First-principles data

r2SCAN meta-GGA gives platinum (space group Fm3̄m, cubic) (in tension along [100], other stresses relaxed) (remark: a lower, probably false magnetic state was set aside; sensitive to the electronic smearing; past the first instability in r2SCAN) a true tensile stress σ at ε = 22.5% of 27.2 GPa, a true tensile stress σ at ε = 25% of 28.0 GPa, a true tensile stress σ at ε = 27.5% of 28.4 GPa, a true tensile stress σ at ε = 30% of 28.5 GPa, a true tensile stress σ at ε = 32.5% of 28.3 GPa and a true tensile stress σ at ε = 35% of 28.2 GPa. DFT (PBEsol) gives an ordered alloy with Mg on 1 of 8 Ga sites in GaN (space group P63mc) (wurtzite structure, neutral Ga7MgN8 cell of symmetry P3m1, in tension along [0001], other stresses relaxed) a true tensile stress σ at ε = 14% of 31.4 GPa, a true tensile stress σ at ε = 15% of 31.3 GPa, a true tensile stress σ at ε = 15.6% of 30.5 GPa and a true tensile stress σ at ε = 16.2% of 23.3 GPa. r2SCAN meta-GGA gives ordered Ge-for-Mo substitution (1 per 16 Mo sites) in molybdenum (space group Im3̄m, cubic) (neutral Mo15Ge cell of symmetry Pm-3m, in tension along [100], other stresses relaxed) a true tensile stress σ at ε = 1% of 3.32 GPa, a true tensile stress σ at ε = 2.5% of 7.95 GPa, a true tensile stress σ at ε = 5% of 14.7 GPa, a true tensile stress σ at ε = 7.5% of 20.0 GPa, a true tensile stress σ at ε = 10% of 23.8 GPa and a true tensile stress σ at ε = 12.5% of 25.5 GPa. rev-vdW-DF2 gives hafnium disulfide (space group P3̄m1, trigonal) (1T polytype, in tension along [2-1-10], other stresses relaxed) (remark: past the first instability in r2SCAN+rVV10) a true tensile stress σ at ε = 25% of 17.3 GPa.